Calculated properties

| crystal | case | functional | saddle-point distance R(Ge···O) of the bond formed in the reaction [Å] | saddle-point distance R(H···O) of the bond formed in the reaction [Å] | saddle-point distance R(H···Cl) of the bond formed in the reaction [Å] | transition-state O-H bond length, shorter of the two bonds broken [Å] | interatomic O-H distance at the TS for the longer of two bonds that break [Å] | TS bond length of the scissile Ge-Cl bond [Å] |
|---|---|---|---|---|---|---|---|---|
| α-cristobalite SiO2(101) with a single-silanol density of 4.9 nm⁻² | reaction O-GeCl3* + H2O → O-GeCl2(OH)* + HCl (co-reactant's ligand exchange; following O-H* + GeCl4 → O-GeCl3* + HCl; the grafted Ge is bonded to one O of the surface), simulation box cross-sectional area: 1.63 nm2 | r2SCAN+rVV10 | 1.82 | 1.12 | 1.74 | 1.07 | 1.30 | 2.83 |